| formula | symmetry | case | functional | formation energy [eV] |
|---|---|---|---|---|
| aluminate sodalite Ca4Al6O12Te | - | neutral O vacancy, O-rich | r2SCAN | 6.40 |
| orthorhombic perovskite LaGaO3 | - | neutral O vacancy, lattice site 8d, (x, y, z) = (0.23, 0.54, 0.73), μ_O at the O-rich limit | r2SCAN | 5.66 |
| ScMn6Ge6 | P6/mmm | neutral Ge vacancy, site 2d at 1/3 2/3 0.5, Ge-rich | r2SCAN | 2.44 |
| Cs2CaF4 | I4/mmm | neutral F vacancy, 4e site (0, 0, 0.15), under F-rich conditions | r2SCAN | 6.52 |